{"formula": "YSc2Ga3N6", "sg": "C2", "case": "(010) in-plane biaxial strain of +1.5%", "xc": "DFT (PBEsol)", "m_e* [m₀]": 0.47}
{"formula": "Sr2TiSnO6", "sg": "P4/mmm", "case": "uniaxially strained by -0.5% along [100]", "xc": "DFT (PBEsol)", "energy difference ΔE with respect to the unstrained lattice [meV per atom]": 0.285, "tension-positive uniaxial stress [GPa]": -1.270}
{"formula": "TaNb2ZrN4", "sg": "R3m", "xc": "revPBE", "volume [Å³/atom]": 11.3}
{"formula": "In6AlAs4Sb3", "sg": "R3m", "case": "(0001) in-plane biaxial strain of +2%", "xc": "SCAN", "volume [Å³/atom]": 31.1}
{"formula": "Li4WO4", "sg": "I4/m", "xc": "PET-OMAD-S (machine-learned potential)", "bulk modulus B [GPa]": 96}
{"formula": "ZrCl4", "sg": "P2/c", "case": "pressurized to 1.5 GPa", "xc": "PBE+D2", "remark": "doubtful", "reciprocal of the direction-averaged inverse hole effective mass [m₀]": 1.517}
{"formula": "WC-type NbN", "sg": "P-6m2", "case": "+1% uniaxial strain along [0001]", "xc": "WC", "D(E) averaged from about 0.2 eV below to about 0.2 eV above E_F [states/eV per atom]": 0.111, "energy difference ΔE with respect to the unstrained lattice [meV per atom]": 2.454, "tension-positive uniaxial stress [GPa]": 7.478}
{"formula": "NbBi2O6", "sg": "Pbca", "case": "at 5 GPa", "xc": "DFT (LDA)", "D(E) averaged from about 0.4 eV below to about 0.4 eV above E_F [states/eV per atom]": 0.397}
{"formula": "Ba2ZrTiO6", "sg": "P4/mmm", "case": "(100) biaxial strain, ε_∥ = +3%, ε_⊥ = 0", "xc": "rigid-ion Morse (force field)", "energy difference ΔE with respect to the unstrained lattice [meV per atom]": 29.02, "average in-plane stress (tensile positive) [GPa]": 10.43}
{"formula": "NiInSn2", "sg": "P-6m2", "case": "at the lattice parameters of AuInSn2", "xc": "DFT (PBEsol)", "remark": "doubtful", "D(E) averaged from about 0.2 eV below to about 0.2 eV above E_F [states/eV per atom]": 0.702}
{"formula": "CuAl2B6", "sg": "C2/m", "xc": "DFT (PBEsol)", "D(E) averaged from about 0.2 eV below to about 0.2 eV above E_F [states/eV per atom]": 0.183}
{"formula": "Sn3Zn3As4", "sg": "P-42m", "case": "pressurized to 0.5 GPa", "xc": "DFT (PBE)", "ΔV/V_0 [%]": -1.036}
{"formula": "HfTaC2", "sg": "Cm", "xc": "rSCAN", "theoretical electronic band gap [eV]": 0.00}
{"formula": "ordered Hf0.75Zr0.25O2", "sg": "C2/m", "case": "(001) in-plane biaxial strain of -1%", "xc": "DFT (LDA)", "longest O bond length in the first coordination shell [Å]": 2.070, "(001) out-of-plane strain [%]": 1.311}
{"formula": "SiO2", "sg": "P6322", "case": "+1.2% biaxial strain in the (0001) plane", "xc": "revPBE", "m_e* [m₀]": 2.94, "measured": "SiO2 (amorphous): electron mass = 0.5 m_e (film, tunnelling effective mass, thermally grown thin oxide, Fowler-Nordheim tunnelling)"}
{"formula": "Ta2S5", "sg": "Pbam", "xc": "DFT (r2SCAN)", "m_e* [m₀]": 0.46}